HSE run on O interstitial defect in amorphous InGaZnO₄, at a site where it rests at charge 0 as a peroxide ion, with O bonded to Zn at 2.05 Å, Ga at 2.07 Å, and O bonded to Ga at 1.95 Å, Zn at 2.10 Å, In at 2.28 Å (remark: a learned potential made the glass; not checked against measurements, and a related check on crystals missed; a single hole may be bound too weakly; one site in one model) finished: effective correlation energy U = -0.09 eV